Calculated properties

When the reaction Ni(iPr-amd)2* → Ni(CH3CH(CH2)NC(CH3)NCH(CH3)CH3)(iPr-amd)* + H* on Al/Ni-terminated NiAl(110) precovered with 3.0 C2H5 per nm² (1.64 nm² cell, iPr-amd: N,N'-diisopropylacetamidinate) is calculated with rev-vdW-DF2 (remark: this method missed its lab check on clean surfaces' barriers; the surface itself rearranges; the clean surface was searched harder than the layer; it binds differently on the clean surface), the TS energy shift, covered minus clean surface, gas-referenced is 1.25 eV.
We ran LAK on r²SCAN geometries on an O atom (bonded to 1 Ga and 2 Zn; to 1 Ga and 3 Zn without the defect; 1.69 Å from the defect) at interstitial H (charge +1; as a hydroxyl; nearest metals Zn at 2.2 Å, Ga at 2.3 Å, Zn at 2.4 Å, Zn at 2.6 Å and Ga at 2.6 Å) in amorphous gallium-zinc oxide (1:1 Ga:Zn) (remark: such values missed their lab check; a learned potential made the glass) and found that its C_Q(¹⁷O) is -3.32 MHz.
We ran HSE06 on Hf(Ga) in zincblende gallium monophosphide (net spin 0 μB at charge +1 and 1 μB at charge 0) and found that its ΔQ (+1/0) is 1.12 amu^½ Å and its maximum atomic displacement between charge states +1 and 0 is 0.04 angstrom.
We ran HSE06 on a Fe(Ga)-Zn(Ga) pair in beta-gallium sesquioxide [#12] (charge 0, spin 2, on the Ga site with 4 O at a mean 1.84 Å and the Ga site with 6 O at a mean 2.00 Å, about C1 symmetry, nucleus: O with 2 Ga at 1.85 to 1.86 Å and 1 Fe at 1.92 Å, 1.92 Å from the atom with the most spin) and found that its isotropic hyperfine parameter a for ¹⁷O is -13.5 MHz, its anisotropic ¹⁷O hyperfine coupling constant b (A∥ = a + 2b) is 1.50 MHz, its nuclear quadrupole coupling constant of ¹⁷O is 6.57 MHz, its EFG asymmetry (Vxx − Vyy)/Vzz is 0.27, its Voronoi spin population of the atom is 0.071 electrons and its site-projected net spin of s character (PAW sphere) is 0.006 electrons.
When HCHO adsorbed on Al/Cu-terminated η2-CuAl(001) (axes b < c < a) is calculated with r²SCAN+rVV10//rev-vdW-DF2 (remark: the same calculation in rev-vdW-DF2 missed its lab check), the surface binding energy of the adsorbate, Eb (negative if bound) is -2.23 eV and the energy of formation from CH4(g), H2O(g) and H2(g) is 0.38 eV.
We ran HSE06 on a Ti(Hf)-H(i) pair in zircon-type hafnium(IV) silicate (in its lowest form at each charge) (remark: not checked against measurements) and found that its trap level Et − Ev (+1/0) is 3.32 eV, its dε(+1/0)/dP, referenced to the VBM is 29 meV/GPa and its pressure coefficient of EC − ε(+1/0) is -4 meV/GPa.
When a surface As atom (bonded to 3 Ga, and to Al of the adsorbate; 0.2 Å below the adsorbate-free surface's top heavy atom) beside intact adsorbed AlMe3 on GaAs(110) (clean surface) (coverage 0.74 per nm²) is calculated with r²SCAN ΔSCF on r²SCAN+rVV10 geometries (remark: its lab check passed, but had no case like this; its calibration, in a metal, may not carry over), the BE(As 3d5/2) relative to E_vac of the surface prior to adsorption (single-line experimental calibration) is 45.92 eV.
When dissociation of adsorbed Ir(hfac)(CO)2 into adsorbed Ir(CF3C(O)CC(CF3)O)(CO)2 and adsorbed H on Ir(211) carrying 4.4 preadsorbed Al atoms per nm² (1.82 nm² cell, hfac: hexafluoroacetylacetonate) is calculated with optB88-vdW//rev-vdW-DF2 (remark: the same calculation in rev-vdW-DF2 missed its lab check on clean surfaces' barriers; the barrier may be too high, as the path starts above the reactants' lowest state), the transition-state energy relative to the gas-phase reactant is -4.06 eV.
When Al on Zr's site next to Ta on Zr's site in monoclinic ZrO2 [P21/c] (charge +1, spin 1/2, about C1 symmetry, nucleus: Al with 6 O at 1.85 to 2.07 Å, part of the defect, 2.07 Å from the atom with the most spin) is calculated with HSE06 (remark: a lower, rearranged state exists; the sign means little, as η is near 1), the e²qQ/h of ²⁷Al is -5.99 MHz and the EFG asymmetry (Vxx − Vyy)/Vzz is 0.90.
When gaseous SeMe(NiPr2) (name: (diisopropylamido)(methyl)selenium) is calculated with binary-encounter-Bethe (BEB) theory on Hartree-Fock orbitals with an ωB97M-V threshold (remark: not checked against measurements), the electron-impact TICS at 50 eV is 24.0 Å², the electron-impact TICS at 70 eV is 25.3 Å², the electron-impact TICS at 100 eV is 24.5 Å², the electron-impact TICS at 200 eV is 19.2 Å², the electron-impact TICS at 500 eV is 11.2 Å² and the electron-impact TICS at 1000 eV is 6.73 Å².
We ran TASK on interstitial O near the interface of amorphous Al2O3 on bixbyite In2O3(001) (7.5 Å into the bixbyite In2O3 from interface 1, bonded to 1 In + 2 O at charge +2, bonded to 4 In at charge -2) (remark: one site in one model; the defect moves or rebonds away from this site; its depth differs with its charge; the same calculation in HSE06 missed its lab check) and found that its Hubbard U of the defect level, U_eff, with q = 0 as the middle charge state is 1.52 eV and its Hubbard U of the defect level, U_eff, with q = -1 as the middle charge state is -0.56 eV.
When an O atom (neighbours In at 2.12 Å (which has 6 O), In at 2.13 Å (5 O), In at 2.17 Å (6 O), In at 2.17 Å (6 O)) in a-In2O3 (defect-free, quenched sample 6, 1 eV broadening, energy scale calibrated to ZnO's measured peak) is calculated with r²SCAN with half a core hole (remark: not checked against measurements; a learned potential made the glass), the oxygen K-edge photoabsorption cross section at peak 1 of 3 is 1.26 Mb, the O K-edge XAS peak cross-section (peak 2 of 3) is 0.85 Mb and the O K-edge absorption cross section at the 3rd of 3 peaks is 0.90 Mb.
When technetium substituting for gallium in monoclinic InGaZnO₄ [P2/m, monoclinic] (Ga/Zn row ordering, q = +1, S = 3/2, near-Cs symmetry) is calculated with PBEsol on HSE06 geometries, the total gallium spin population is 0.06 electrons, the total indium spin population is 0.03 electrons, the total oxygen spin population is 0.75 electrons, the total technetium spin population is 2.12 electrons and the total zinc spin population is 0.04 electrons.
When the etch step (*Ge)SiH(OH)2 + H2O(g) → *GeH + SiH(OH)3(g) (H2O breaking the last Si-Ge back bond) on H-Ge(111) surface with each top Ge atom singly terminated (1.25 nm² cell) is calculated with r²SCAN+rVV10, the dipole change Δμ per cell along the outward surface normal (TS minus starting surface) is 0.43 e Å, the q_Hirshfeld(reacting Ge, TS) is -0.09 e, the q_Hirshfeld(reacting Si, TS) is 0.47 e, the q_Hirshfeld(reacting O, TS) is -0.11 e, the q_Hirshfeld(reacting H, TS) is 0.14 e and the post-reaction outward dipole of the simulation cell minus that of the pre-reaction surface (any gas-phase product excluded) is 0.23 e Å.
We ran HSE06+D3(BJ)//r²SCAN+rVV10 on a single Zn atom adsorbed on the pristine β-Si3N4(0001) surface (unreacted with the surface) (remark: the same calculation in r2SCAN+rVV10 missed its lab check; the intact adatom is only metastable; the surface is metastable, as it has a lower form) and found that its adatom adsorption energy vs. free atom, sign chosen so that positive means bound is 1.74 eV.
We ran BEEF-vdW on rev-vdW-DF2 geometries on an ordered monolayer of the sulfonic acid C6H6O3S (R-SO3H → RSO3* + ½ H2, R = phenyl) on (0001) face of bare cobalt (3.81 molecules per nm², 2 per cell) (remark: not checked against measurements; uncertain by about 0.2 μB) and found that its Δμ_spin of the ferromagnetic slab (coated − uncoated) is 0.0 μB per molecule.
We ran r²SCAN on CuBe [#221] (in shear on (110) along [1-11], other stresses relaxed) and found that its relative change in shear-plane spacing at 1.4% shear strain is 0.0 %, its relative change in shear-plane spacing at 3.5% shear strain is 0.2 %, its relative change in shear-plane spacing at 7% shear strain is 0.5 %, its relative change in shear-plane spacing at 10.5% shear strain is 1.0 %, its relative change in shear-plane spacing at 12.2% shear strain is 1.4 % and its relative change in shear-plane spacing at 14% shear strain is 1.8 %.
When I interstitial migration in platinum (Pt) [#225] (on the way I takes a site of Pt and pushes that atom out, under 1 bar of I2, as if the solution stayed dilute and no compound formed) is calculated with RPBE + harmonic transition-state theory on rescaled r²SCAN geometries and vibrations (remark: not checked against measurements; run without spin, though r2SCAN would give the crystal moments; the small cell strains the interstitial, raising its energy; the small cell strains the saddle, raising its energy; one saddle of the network is mostly a move of host atoms, with an assumed prefactor), the log₁₀[Φ/(atoms m⁻¹ s⁻¹)] at 100 °C is -85.0, the log₁₀[Φ/(atoms m⁻¹ s⁻¹)] at 400 °C is -39.0 and the log₁₀[Φ/(atoms m⁻¹ s⁻¹)] at 800 °C is -17.6.
We ran PBEsol ΔSCF on r²SCAN+rVV10 geometries on a surface Hf atom (bonded to 6 O, and to N of the adsorbate; 1.1 Å below the adsorbate-free surface's top heavy atom; one of 2 alike) beside the adsorbed product of the step Hf(NMe2)3* → Hf(NMe2)2* + NMe2* (earlier: Hf(NMe2)4 dissociates at its bond to NMe2) on bare monoclinic HfO2(-111) (coverage 0.76 per nm²) (remark: its lab check passed, but had no case like this; its calibration, in a metal, may not carry over; the product may have lower forms; less sure for a transition metal in a compound) and found that its BE(Hf 4f7/2) relative to E_vac of the surface prior to adsorption (single-line experimental calibration) is 20.95 eV.
We ran r²SCAN+rVV10 on the reaction Si-H + CH3OH → Si-OCH3 + H2 of one molecule with one Si-H bond in hydrogenated amorphous silicon, with 10% H (modelled as H12Si108) (at one 1.5 Å bond picked for a low transition state, with the attacked Si bonded to H at 1.50, Si at 2.35, Si at 2.45 and Si at 2.49 Å, and the leaving H to 1 Si, before the molecule comes) (remark: a learned potential made the glass) and found that its net atomic charge on the attacked Si (Bader) is 0.58 e and its Bader charge of the leaving hydrogen is -0.63 e.
When the reaction Hf(NH)Cl2* → Hf(HCl)NCl* on Hf/N-terminated HfN(100) is calculated with optB88-vdW//rev-vdW-DF2 (remark: this method puts whole depositions too far uphill), the surface reaction energy ΔE, each adsorbate in its own cell is 2.91 eV.
When the etch step (*Si)Si(OH)3 + HF(g) → *SiH + SiF(OH)3(g) (HF breaking the last Si-Si back bond; once the site has reacted with 2 H2O) on Si(110), with one H on each top Si atom (1.25 nm² cell) is calculated with r²SCAN+rVV10 (remark: its k-points omit Γ, so the gap may be too wide), the calculated band gap of the thin slab before the reaction step, including surface states is 2.07 eV and the calculated thin-slab bandgap (transition state, surface states included) is 1.73 eV.
We ran HSE06 on r²SCAN geometries on an H atom (neighbours Zn at 1.73 Å (which has 3 O), Zn at 1.74 Å (3 O); nearest O at 2.90 and 2.95 Å) at an O vacancy holding two H (charge +2; as one H on metal and a hydroxyl; the missing O was bonded to 4 Zn; nearest metals Zn at 1.9 Å, Zn at 2.0 Å, Zn at 2.4 Å, Zn at 2.7 Å and Zn at 3.5 Å) in amorphous gallium-zinc oxide (1:5 Ga:Zn) (remark: such values missed their lab check, which had only other elements; a learned potential made the glass) and found that its ²H quadrupole coupling constant C_Q is 0.041 MHz and its electric-field-gradient (EFG) asymmetry η is 0.76.
When Cu interstitial migration in titanium monosilicide (TiSi) [#62] (axes b < c < a) is calculated with r²SCAN, the Bader atomic charge of copper in the transition-state configuration is -0.89 e, the m_Cu at the TS is 0 Bohr magnetons, the relaxation volume at the saddle point is 18.3 Å^3, the d_min(Cu-Ti) at the TS is 2.14 angstrom and the d_min(Cu-Si) at the TS is 2.18 angstrom.
When the reaction CF3C(O)2CHC(CF3)O* → hfac* + O* on Rh(100) (hfac: hexafluoroacetylacetonate) is calculated with harmonic transition-state theory on RPBE//rev-vdW-DF2 (remark: the barrier may be too low, as DFT didn't follow the whole path), the log10 of the rate constant of the forward reaction in s⁻¹ at 200 °C is 9.3, the log10 of the rate constant of the forward reaction in s⁻¹ at 300 °C is 10.0, the log10 of the rate constant of the forward reaction in s⁻¹ at 400 °C is 10.5 and the log10(k_rev/s⁻¹) at 300 °C, per site at unit coverages is 2.6.
We ran r²SCAN on HSE06 geometries on Be on C's site in 4H-SiC [P63mc] (4H polytype, charge -1, spin 1/2, on the quasi-cubic site of C, about Cs symmetry) and found that its total beryllium spin population is 0.31 electrons, its total carbon spin population is 0.32 electrons and its total silicon spin population is 0.37 electrons.
We ran r²SCAN on an In atom (neighbours O at 2.11, 2.14, 2.25, 2.30 and 2.47 Å; H at 1.84 Å; nearest metal In at 3.15 Å; 1.84 Å from the defect) at an O vacancy with one H 2.1 Å away (charge -1; as H on metal; the missing O was bonded to 3 In and 1 Zn; the metals nearest to the vacant site are Zn at 1.7 Å, In at 1.7 Å, In at 2.1 Å, In at 2.6 Å and Zn at 3.6 Å) in amorphous oxide with a metal composition of In:Ga:Zn = 2:1:2 (remark: not checked against measurements; a learned potential made the glass; it may ionize in a larger cell; metals trap two of the electrons, and in HSE06 such forms are almost never as stable as charge +1; without the cell's charged background, about 0.2 eV higher per unit of positive charge; with the core hole its sign may differ) and found that its ΔEB(In 1s, initial state) with respect to the pristine-film In average is -0.04 eV and its In 1s binding energy shift in the initial-state approximation, relative to the same atom without the defect is -0.32 eV.
We ran HSE06 on a Hf(Y)-N(O) pair in C-type yttrium sesquioxide (charge +1, spin 1/2, on the Y site with 6 O at a mean 2.28 Å, about C1 symmetry, nucleus: Hf with 5 O at 2.10 to 2.18 Å and 1 N at 2.14 Å, part of the defect, 2.14 Å from the atom with the most spin) (remark: the isotropic part lacks core polarization) and found that its A_iso(¹⁷⁷Hf) is -30.6 MHz and its ¹⁷⁷Hf anisotropic hyperfine parameter b (A∥ = a + 2b) is -0.57 MHz.
We ran r²SCAN on HfO2 (polar orthorhombic, No. 29) doped with Sr and Ta on 6.25% and 12.5% of the cation sites respectively (stress-free, one quasi-random Hf26Ta4Sr2O64 cell) (remark: not checked against measurements) and found that its lattice parameter a is 5.269 angstrom, its b-axis length is 5.044 angstrom and its lattice constant c is 5.103 angstrom.
When an O atom (bonded to 2 Ga and 1 Zn; 3.12 Å from the defect) at interstitial H (charge +1; as a hydroxyl; nearest metals Ga at 2.4 Å, In at 2.8 Å, Ga at 2.8 Å, Ga at 3.0 Å and In at 3.1 Å) in amorphous oxide with a metal composition of In:Ga:Zn = 1:4:1 is calculated with LAK on r²SCAN geometries (remark: such values missed their lab check; a learned potential made the glass), the C_Q(¹⁷O) is 4.38 MHz.
We ran RPBE//r²SCAN+rVV10 on the reaction Sn(dmae)* + F* + Hdmae(g) → Sn(dmae)2* + HF(g) (dmae = 2-dimethylaminoethoxide) at a top Sn atom (originally bonded to 5 O and 1 F) on rutile-structured SnO2(110) after surface fluorination to 9.3 F/nm² (1.29 nm² cell) (remark: not checked against measurements; a ligand is more a radical than an anion; a state may be metastable; its electronic state is in doubt; sensitive to the slab's thickness) and found that its reaction energy of the ligand's uptake is 3.31 eV.
We ran one-shot HSE06 on r²SCAN+rVV10 orbitals and geometries on a slab model of the orthorhombic Pca21 Hf0.5Zr0.5O2 (101) surface (free-standing, 8 cation layers) (polar axis c, Hf and Zr in alternate planes, with 3 H2O taken up on each face per 37 Å² cell) (remark: not checked against measurements; it may have no barrier to the lower form; sensitive to the arrangement of H; only metastable; the k-mesh can miss a band edge) and found that its ionisation potential at the positive polar surface is 5.10 eV, its electron affinity (EA) on the face with positive polarisation charge is 0.65 eV, its EA (negative polar face) is 3.20 eV and its calculated VBM–CBM gap (counting any surface states) is 4.45 eV.